Simulation summary

## SiO2(101) (α-cristobalite, 4.9 single silanols/nm²), band of the umbrella of CH3 bonded to O (2 modes per cell) at the reacting site after the step O-Hf(OMe)3* + H2O → O-Hf(OH)(OMe)2* + MeOH (earlier: Hf(OMe)4 monomer binds at O-H and loses OMe as MeOH), cell area 1.6 nm²
rev-vdW-DF2 results
remark: not checked against measurements; the product may have lower forms
IR intensity per cell with the field normal to the surface: 1.2 km/mol